MoRu<sub>2</sub>Ni (P-6m2), at 4.5 GPa | r2SCAN | volume: 13.2 Å³/atom
Cs<sub>4</sub>AgI<sub>3</sub> (Cmmm), at 4 GPa | rSCAN | volume: 44.0 Å³/atom
PdAu3N (Pm-3m) | HSE06 | volume: 15.5 Å³/atom
TiRh<sub>7</sub> (Fm-3m) | BLYP | volume: 14.9 Å³/atom
TaNiGa (F-43m), -1% biaxial strain in the (001) plane | optB88-vdW | volume: 15.5 Å³/atom
TiCu3 (Pmmn), -1% uniaxial strain along [010] | PBEsol | volume: 12.4 Å³/atom
K<sub>2</sub>LiIrH<sub>6</sub> (P-3m1) | r2SCAN | volume: 14.0 Å³/atom
CrMoSi<sub>4</sub>C<sub>6</sub> (P3m1) | r2SCAN | volume: 10.9 Å³/atom
SrWO<sub>4</sub> (P2/c) | PBEsol | volume: 13.7 Å³/atom
LuAuF6 (R-3) | SevenNet-l3i5 (machine-learned potential) (remark: doubtful: it relaxed to a cell whose proportions differ from the given one's by over 8%) | volume: 15.6 Å³/atom
Hf<sub>5</sub>Si (R32) | MACE-MPA-0 (machine-learned potential) | volume: 20.5 Å³/atom
TaPt<sub>6</sub>Si<sub>4</sub> (P-6m2) | optB88-vdW | volume: 15.6 Å³/atom
LiHfNO (Pmmn) | BLYP | volume: 11.3 Å³/atom
La<sub>2</sub>PdSn<sub>3</sub> (Cm) | r2SCAN | volume: 26.7 Å³/atom
Sn<sub>2</sub>ZrSe<sub>6</sub> (R-3), -1.2% biaxial strain in the (0001) plane | r2SCAN+D3(BJ) | volume: 26.1 Å³/atom
SrZn<sub>2</sub>O<sub>3</sub> (Immm) | LDA | volume: 11.7 Å³/atom
HfZrAg (P4/nmm) | PBEsol | volume: 20.0 Å³/atom
Na<sub>2</sub>ZnSiS<sub>2</sub>Se<sub>2</sub> (Fmm2), +2.4% biaxial strain in the (010) plane | WC | volume: 24.9 Å³/atom
SbSO (I4/mmm) | SOGGA | volume: 16.8 Å³/atom
V<sub>7</sub>Cr (I4/mmm), -1.5% biaxial strain in the (001) plane | HSE06 | volume: 12.6 Å³/atom
Al<sub>3</sub>PAs<sub>2</sub> (I-4m2), at 2 GPa | PET-OMat-S (machine-learned potential) | volume: 22.0 Å³/atom
Sc<sub>2</sub>CuSn (P4/mmm) | optPBE-vdW | volume: 20.1 Å³/atom
BaMgZnGa<sub>2</sub> (I-4m2), -1% uniaxial strain along [110] | HSE06 | volume: 24.1 Å³/atom
NbRh<sub>2</sub>Al (P4/mmm) | PBEsol | volume: 14.3 Å³/atom